1. H-covered Ru(0001) (θ = 1 ML, fcc sites), surface Ru atom (bonded to 2 H and 9 Ru, and to 2 C of the adsorbate; 0.2 Å above the adsorbate-free surface's top heavy atom) beside reacted C2H2 (turned into C2H3 (with H from the slab, on Ru)), coverage 0.99 × 10¹⁴ cm⁻²: r²SCAN ΔSCF on r²SCAN+rVV10 geometries (remark: other products may be lower) core-level Ru 3d5/2 binding energy (from the Fermi level, calibrated to one measured line) 279.99 eV, core-level Ru 3d5/2 binding-energy shift (relative to the substrate's own line) -0.01 eV, initial-state part of the Ru 3d5/2 shift (relative to the substrate's own line) -0.03 eV, final-state (screening) part of the Ru 3d5/2 shift (relative to the substrate's own line) 0.02 eV